DFT results

a-GaZnO (Ga:Zn = 1:5), Zn atom (bonded to 4 O at 1.96 to 2.09 Å), quenched sample no. 7, free of defects; r²SCAN with semicore states (remark: such values missed their lab check; a learned potential made the glass); quadrupole coupling C_Q of ⁶⁷Zn: 19.5 MHz
a-InZnO (In:Zn = 2:1), Zn atom (bonded to 5 O at 1.97 to 2.46 Å), quenched sample no. 8, free of defects; LAK on r²SCAN geometries (remark: such values missed their lab check; a learned potential made the glass); quadrupole coupling C_Q of ⁶⁷Zn: -11.1 MHz
amorphous Ga-Zn oxide (Ga:Zn = 2:1), Zn atom (bonded to 4 O; 2.09 Å from the defect) at an O vacancy with one H 3.5 Å away (charge -1; as H on metal; the missing O was bonded to 2 Ga and 1 Zn; the metals nearest to the vacant site are Ga at 1.3 Å, Ga at 1.8 Å, Zn at 2.1 Å, Ga at 3.2 Å and Ga at 3.5 Å); r2SCAN meta-GGA (remark: such values missed their lab check; a learned potential made the glass; metals trap two of the electrons); quadrupole coupling C_Q of ⁶⁷Zn: -17.9 MHz; field-gradient asymmetry η: 0.56
a-InGaZnO (In:Ga:Zn = 2:1:3), Zn atom (bonded to 4 O; 3.58 Å from the defect) at an O vacancy holding one H (charge +1; as H on metal; the missing O was bonded to 2 In and 2 Zn; nearest metals Zn at 1.8 Å, In at 2.0 Å, In at 2.5 Å, Zn at 2.7 Å and In at 3.5 Å); r2SCAN meta-GGA (remark: such values missed their lab check; a learned potential made the glass); quadrupole coupling C_Q of ⁶⁷Zn: 20.9 MHz; field-gradient asymmetry η: 0.54
a-GaZnO (Ga:Zn = 1:2), Zn atom (bonded to 4 O; 3.74 Å from the defect) at an O vacancy with one H 2.4 Å away (charge -1; as H on metal; the missing O was bonded to 1 Ga and 3 Zn; the metals nearest to the vacant site are Zn at 1.6 Å, Ga at 1.8 Å, Zn at 2.0 Å, Zn at 2.5 Å and Zn at 3.5 Å); HSE06 on r²SCAN geometries (remark: such values missed their lab check; a learned potential made the glass; metals trap two of the electrons, and in HSE06 such forms are almost never as stable as charge +1); quadrupole coupling C_Q of ⁶⁷Zn: 24.8 MHz
a-InZnO (In:Zn = 1:5), Zn atom (bonded to 4 O; 3.84 Å from the defect) (the lower in coupling of 2 such) at interstitial H (charge -1; as a hydroxyl; nearest metals Zn at 2.0 Å, Zn at 2.3 Å, Zn at 2.5 Å, Zn at 2.5 Å and Zn at 2.8 Å); r2SCAN meta-GGA (remark: such values missed their lab check; a learned potential made the glass; it may ionize in a larger cell; metals trap two of the electrons, and in HSE06 such forms are almost never as stable as charge +1); quadrupole coupling C_Q of ⁶⁷Zn: 13.7 MHz; field-gradient asymmetry η: 0.57
a-InZnO (In:Zn = 1:3), Zn atom (bonded to 4 O; 2.74 Å from the defect) at interstitial H (charge +1; as a hydroxyl; nearest metals Zn at 2.2 Å, Zn at 2.3 Å, Zn at 2.5 Å, Zn at 2.7 Å and Zn at 2.7 Å); HSE06 on r²SCAN geometries (remark: such values missed their lab check; a learned potential made the glass); quadrupole coupling C_Q of ⁶⁷Zn: 22.6 MHz
a-GaZnO (Ga:Zn = 1:1), Zn atom (bonded to 3 O; to 4 O without the defect; 2.66 Å from the defect) at an O vacancy (charge +2; the missing O was bonded to 4 Zn; nearest metals Zn at 2.3 Å, Zn at 2.5 Å, Zn at 2.7 Å, Zn at 2.7 Å and Ga at 3.3 Å); r2SCAN meta-GGA (remark: such values missed their lab check; a learned potential made the glass); quadrupole coupling C_Q of ⁶⁷Zn: 43.6 MHz; field-gradient asymmetry η: 0.70
a-InZnO (In:Zn = 1:2), Zn atom (bonded to 4 O; 2.46 Å from the defect) at an O vacancy holding two H (charge 0; as two H on metals; the missing O was bonded to 2 In and 1 Zn; nearest metals Zn at 1.8 Å, In at 1.9 Å, In at 2.4 Å, In at 3.1 Å and Zn at 3.6 Å); HSE06 on r²SCAN geometries (remark: such values missed their lab check; a learned potential made the glass); quadrupole coupling C_Q of ⁶⁷Zn: -19.2 MHz
amorphous InGaZnO$_4$, Zn atom (bonded to 3 O; 3.50 Å from the defect) at an O vacancy holding one H (charge -1; as H on metal; the missing O was bonded to 2 Ga and 1 Zn; nearest metals Ga at 1.4 Å, Zn at 1.9 Å, Ga at 2.3 Å, Ga at 3.0 Å and Zn at 3.4 Å); HSE06 on r²SCAN geometries (remark: such values missed their lab check; a learned potential made the glass; it may ionize in a larger cell; metals trap two of the electrons, and in HSE06 such forms are almost never as stable as charge +1); quadrupole coupling C_Q of ⁶⁷Zn: 52.3 MHz
a-InGaZnO (In:Ga:Zn = 1:3:6), Zn atom (bonded to 5 O; to 6 O without the defect; 3.46 Å from the defect) at an O vacancy with one H 2.4 Å away (charge -1; as H on metal; the missing O was bonded to 2 In, 1 Ga and 1 Zn; the metals nearest to the vacant site are In at 1.7 Å, Ga at 1.9 Å, Zn at 2.3 Å, In at 2.6 Å and Zn at 3.4 Å); LAK on r²SCAN geometries (remark: such values missed their lab check; a learned potential made the glass; it may ionize in a larger cell; metals trap two of the electrons, and in HSE06 such forms are almost never as stable as charge +1); quadrupole coupling C_Q of ⁶⁷Zn: -18.6 MHz
a-InGaZnO (In:Ga:Zn = 2:1:2), Zn atom (bonded to 4 O; 2.36 Å from the defect) at interstitial H (charge -1; as a hydroxyl; nearest metals Zn at 2.4 Å, In at 2.5 Å, Zn at 2.6 Å, Zn at 3.0 Å and In at 3.0 Å); HSE06 on r²SCAN geometries (remark: such values missed their lab check; a learned potential made the glass; it may ionize in a larger cell; metals trap two of the electrons, and in HSE06 such forms are almost never as stable as charge +1; includes a lasting rearrangement of the glass; the sign means little, as η is near 1); quadrupole coupling C_Q of ⁶⁷Zn: -11.6 MHz
a-InZnO (In:Zn = 1:1), Zn atom (bonded to 4 O; 3.36 Å from the defect) at an O vacancy holding two H (charge +2; as one H on metal and a hydroxyl; the missing O was bonded to 3 In; nearest metals In at 1.9 Å, In at 2.3 Å, In at 2.7 Å, Zn at 3.3 Å and Zn at 3.4 Å); r2SCAN meta-GGA (remark: such values missed their lab check; a learned potential made the glass; includes a lasting rearrangement of the glass); quadrupole coupling C_Q of ⁶⁷Zn: 22.5 MHz; field-gradient asymmetry η: 0.65